Compound, System, Method, Remark, Zn 2p3/2 XPS peak position on a binding-energy scale zeroed at the adsorbate-free surface's vacuum level and calibrated with one measured line [eV]
bare amorphous InGaZnO4, "surface Zn atom (bonded to 3 O, and to F of the adsorbate; 1.7 Å below the adsorbate-free surface's top heavy atom) beside intact adsorbed SiF4, coverage 0.86 per nm²", r²SCAN ΔSCF on r²SCAN+rVV10 geometries, "its lab check passed, but had no case like this; one small patch, and a learned potential made the glass; its calibration, in a metal, may not carry over", 1028.01